Calculated properties

Calculations on In7PAs5Sb (space group R3m, rhombohedral) with r²SCAN yield a V/N of 29.0 A^3/atom.

Calculations on InGaAlSbP4 (space group Pm) with HSE06 yield a formation energy from the elements of -0.19 eV/atom.